Computed values

Compound, Space group, System, Theory, Remark, Result
gas-phase dissociative electron attachment e⁻ + AlMe2(NSi2H6) → AlMe2 + NSi2H6⁻, -, -, PBE0-D3(BJ)//ωB97X-D3(BJ), not checked against measurements, thermochemical threshold Eth(0 K) 1.89 eV
rupture of the Si–N linkage upon HF₂⁻ attack on Si(NH₂)₂(OH)–N(SiH₃)₂ (a molecular model of silicon nitride) in aqueous media, -, "plus 3 explicit H2O, etchant conc. 1 M, proceeding associatively", B3LYP-D4/C-PCM, "this method missed its lab check; probably overstates the barrier, as another protonated group would leave first; ωB97M-V's Si-N barriers are far below those from measured etch rates", rise in G at 25 °C evaluated between the same two points as the ωB97M-V barrier 58.9 kJ mol⁻¹
"bare WC(0001), ending in W", -, "reaction Hf(NMe2)4 → Hf(NMe2)3* + NMe2* (Hf(NMe2)4 = tetrakis(dimethylamido)hafnium), surface cell area 0.88 nm²", optB88-vdW//r²SCAN+rVV10, not checked against measurements, reaction energy from the separated reactants to the adsorbed products -2.90 eV
ZnInGaO₄, "R3m, No. 160", "substitutional Na on the Zn site (Na(Zn)), ordered host, defect charge -1, defect density 1E20/cm³, carrier scattering of phonons omitted, direction-averaged", PBEsol (partly with r²SCAN force constants) + T-matrix and Boltzmann transport, "the same calculation in r2SCAN missed its lab check on dopants that give free carriers; the change in the bonds probably reaches beyond the atoms calculated; the real, disordered material conducts heat much less well", "κL (300 K, defect mass perturbation only) 22.1 W/m·K"
diamond cubic Si, Fd-3m, "Ge on Si's site next to interstitial H, charge 0, spin 1/2, about C3v symmetry, nucleus: Si with 4 Si at 2.36 Å, 4.46 Å from the atom with the most spin, mean of 3 alike", r²SCAN on HSE06 geometries, this charge is never the stable one; probably depends on the cell's size; the isotropic part lacks core polarization, isotropic hyperfine interaction with the ²⁹Si nucleus -9.02 MHz; A_dip(²⁹Si) (A∥ = A_iso + 2A_dip) -0.34 MHz
La₂O₃, "P-3m1, No. 164", "cleavage fracture on (0001) planes, A-type structure, cut between atomic planes 1.79 Å apart, with O outermost on both sides", r2SCAN, not checked against measurements, relaxed work of separation W_sep in the 1×1 surface cell (both surfaces combined) 1.60 J/m²; sum of the unrelaxed surface energies of the two cleavage faces (γ1 + γ2) 1.623 J/m²; critical cleavage stress σc for rigid separation 13.4 GPa; critical opening δc at peak cohesive stress 0.45 angstrom; unrelaxed cleavage energy per broken bond 0.68 eV
Ag, "Fm-3m, No. 225", Ag vacancy at an intrinsic stacking fault on the (111) plane, RPBE on rescaled r²SCAN geometries (VASP), not checked against measurements, "E_seg at the site nearest the fault plane, negative for binding -0.003 eV"
the aqueous oxidation of the Ge-H bond of Ge(GeH3)(OH)2-H (a cluster model of germanium) by HO2⁻, -, "3 further explicit waters, etchant at 1 mol/L, an alternative to the lowest path found, one-step oxidation", r²SCAN-D4/SMD//B3LYP-D4, this method missed its lab check; ωB97M-V's barriers for Ge and SiGe are far above those from measured etch rates, ΔG‡ at 25 °C (maximum rise in G from the reactants or any prior minimum) 62.0 kJ mol⁻¹
single gas-phase pair of neutral Co and Pd atoms, -, "interaction energy as a fraction of the bare internuclear repulsion, lowest state identified", scalar-relativistic r²SCAN, not checked against measurements, screening function at r = 0.7 Å 0.0219; screening function at r = 0.8 Å 0.0144
baddeleyite-type HfO₂, -, "substitutional Si on the Hf site (Si(Hf)), charge -1, spin 1/2, about C1 symmetry, nucleus: O with 1 Si at 1.70 Å and 2 Hf at 2.13 Å, 1.7 Å from the atom with the most spin", r²SCAN on HSE06 geometries, -, electric quadrupole interaction constant eQV_zz/h of O-17 2.40 MHz; net unpaired spin inside the atomic Voronoi polyhedron 0.044 electrons
a-SiO₂ with 4.1 OH/nm², -, "reaction O-H* + (O)2GaMe* → (O)3Ga* + CH4 (later ligand exchange; following O-H* + GaMe3 → O-GaMe2* + CH4 and then O-H* + O-GaMe2* → (O)2GaMe* + CH4; the grafted Ga is bonded to two O of the surface), 1.45 nm² supercell", r²SCAN+rVV10, may be largely strain; one patch of a glass that a learned potential made, ZPE(separated products) − ZPE(initial state) -0.06 eV
amorphous In-Zn-O with In:Zn = 1:2, -, "In atom (bonded to 6 O; 3.72 Å from the defect) at interstitial H (charge +1; as a hydroxyl; nearest metals Zn at 2.3 Å, In at 2.6 Å, In at 2.8 Å, In at 2.9 Å and Zn at 3.2 Å)", r2SCAN, "not checked against measurements; a learned potential made the glass; without the cell's charged background, about 0.2 eV higher per unit of positive charge; with the core hole its sign may differ", initial-state In 1s binding energy relative to the average for indium in the defect-free film -0.06 eV; change in the atom's initial-state In 1s binding energy on introducing the defect -0.01 eV
single gas-phase pair of neutral He and Lu atoms, -, "interaction energy as a fraction of the bare internuclear repulsion, lowest state identified", scalar-relativistic r²SCAN, not checked against measurements, screening function at r = 1.4 Å 0.00306; screening function at r = 1.5 Å 0.00220; screening function at r = 1.6 Å 0.00160; screening function at r = 1.8 Å 0.000905; screening function at r = 2 Å 0.000583; screening function at r = 2.2 Å 0.000422
c-BN, -, "substitutional F on the N site (F(N)), charge +2, defect conc. 1E20 cm-3, w/o free-carrier scattering", HSE06 (partly with r²SCAN force constants) + T-matrix and Boltzmann transport, the same calculation in r2SCAN missed its lab check on dopants that give free carriers; the defect's scattering is probably a little low, κ_lat(200 K) 717 W/m·K; κ_lat(400 K) 382 W/m·K; κ_lat(600 K) 308 W/m·K
gaseous HfHF3, -, name: trifluorohydridohafnium, ωB97M-V//ωB97X-D3(BJ), not checked against measurements, VIE 12.16 eV; ionization energy (adiabatic) 11.15 eV; EA_ad 0.21 eV; vertical detachment energy of the anion 1.59 eV
cyclopentadiene dehydrogenation (CpH* → (Cp)* + H*) on Mo(111), -, -, harmonic transition-state theory on r²SCAN+rVV10//rev-vdW-DF2, the same calculation in rev-vdW-DF2 missed its lab check on barriers, "log10 kf(200 °C) in s⁻¹ 9.7; log10 kf(300 °C) in s⁻¹ 10.4; log10 kf(400 °C) in s⁻¹ 10.8; log10 of the site-normalized backward rate constant in s⁻¹ at unit coverages, 300 °C 2.8; log10 of the reaction probability per incident gas molecule at 300 °C 0.0"